Q: What does rev-vdW-DF2 give for the band of the bend of OH bonded to Si (mixed with the Si-O stretch of OH bonded to Si; the lower in wavenumber of 2 such; 3 modes per cell) at the reacting site before the step O-H* + SiH3(NiPr2) → O-SiH3* + HNiPr2 on (101)-oriented alpha-cristobalite SiO2 with 4.9 Q3 Si-OH surface sites per nm² (1.6 nm² surface cell) (remark: such values missed their lab check in r2SCAN+rVV10)?
A: The harmonic wavenumber (intensity-weighted mean) is 899 cm-1.

Q: What does r2SCAN on r2SCAN+rVV10 geometries give for Si(111), with one H on each top Si atom?
A: The electronic dielectric constant (in the middle of a thin slab, along its normal) is 10.5.

Q: What does ωB97M-V//ωB97X-D3(BJ) give for the reaction C2F3Br⁺(g) → CFBrCF(g) + F⁺(g) (parent molecule: bromotrifluoroethylene) (remark: not checked against measurements)?
A: The dissociation energy at 0 K is 13.50 eV.

Task: estimate the rev-vdW-DF2 result for the band of the bend of SiH bonded to Ge and two Si (2 modes per cell) at the reacting site after the step SiH4(g) → SiH3* + H* (at the two atoms of one dimer (bare Si and bare Si)) on clean Si0.75Ge0.25(001)-2×1 (2.4 nm² surface cell) (remark: not checked against measurements; the product may have lower forms).
Answer: infrared intensity (per cell, field normal to the surface) 0.2 km/mol